First-principles data

beta-Ge3N4 [P63/m] | PBEsol | theoretical Eg^dir 1.685 eV
Mg2ZnO3, (001) film, approx. thickness: 9 Å, orientation: {110} (parent cubic basis), substitution: Cd for outermost Mg | HSE06 | theoretical Eg^dir 1.454 eV
ordered Mg0.5Hg0.5Se [P3m1, no. 156], (11-20) surface, 8.5 Å thick film | HSE06@PBE | theoretical Eg^dir 2.325 eV
CdHgSeTe [P3m1, no. 156], (11-20) surface, 4.5 Å thick film | LDA | theoretical Eg^dir 1.691 eV
HP3-SiS2 | PBEsol | theoretical Eg^dir 3.201 eV
Li6TeO6 [R-3, no. 148], (10-11) surface, 5.0 Å thick film | HSE06@PBE | theoretical Eg^dir 4.300 eV
C [Fd-3m], (111) surface, 12.3 Å film, hydrogen-capped | HSE06 | theoretical Eg^dir 3.324 eV [experiment: bulk C (diamond, Fd-3m): smallest direct gap 7.3 eV (298 K)]
SnSiGe2 [C2/m], (001) surface, 7.1 Å film, hydrogen-capped | PBE | theoretical Eg^dir 0.967 eV